| formula | symmetry | system | theory | remark | result |
|---|---|---|---|---|---|
| Ta2PdS6 | C2/m, monoclinic | +1.5% uniaxial strain parallel to [010] | PBE+D3(BJ) | - | density of states N(E) averaged over approximately EF ± 0.2 eV 0.117 states/eV per atom; strain energy 2.179 meV atom⁻¹; uniaxial stress (+ tensile, − compressive) 2.604 GPa |
| Si3C | P-4m2, tetragonal | - | GFN1-xTB (tight binding) | - | density of states N(E) averaged over approximately EF ± 0.2 eV 0.152 states/eV per atom; avg. Fermi velocity vF 2.570 10⁵ m/s |
| LaFeCrO4 | R3m, rhombohedral | - | GGA-PBE | doubtful | density of states N(E) averaged over approximately EF ± 0.2 eV 0.528 states/eV per atom |
| TaS2 | - | atomically thin sheet | GGA-PBE | - | density of states N(E) averaged over approximately EF ± 0.2 eV 0.509 states/eV per atom |